Computed values

Task: estimate the HSE06 result for a carbon vacancy close to the interface between a SiO2 overlayer and 4H-SiC(1-100) (0.2 Å from interface 2 inside the 4H-SiC, coordinated by 1 O and 3 Si) (remark: one site in one model; one charge is only metastable; the defect moves or rebonds away from this site; includes a wider rearrangement of the stack; this method missed its lab check).
Answer: vertical charge transition level (charge -2 to -1) above the valence-band maximum of 4H-SiC 2.87 eV, E(q = -1, geometry of q = -2) − E(q = -1, relaxed geometry) 0.75 eV and configuration coordinate displacement ΔQ for the -1/-2 transition 1.8 amu^½ Å